Computed values

* OH-terminated amorphous SiO2 (4.1 OH nm⁻²), P atom (in a molecule with no bond to the surface; bonded to 3 O and C) of intact adsorbed BuPO3H2, adsorbate coverage of 0.69 per nm²: PBEsol ΔSCF on r²SCAN+rVV10 geometries (remark: not checked against measurements; one small patch, and a learned potential made the glass; the surface is metastable, as it has a lower form) core-level P 2p3/2 binding-energy shift (relative to P bonded to 3 O and C in gaseous BuPO3H2) 0.11 eV
* clean (100) surface of silicon with p(2×2) ordering of buckled dimers, P atom (bonded to 3 Cl, and to Si of the surface) of intact adsorbed PCl3, adsorbate coverage of 0.85 per nm²: HSE06 ΔSCF on r²SCAN+rVV10 geometries (remark: not checked against measurements; at best metastable, as a reacted form is lower; less sure, as electrons probably drifted into a level that the hole pulls down) XPS chemical shift of P 2p3/2 vs. P bonded to 3 Cl in PCl3(g) -1.57 eV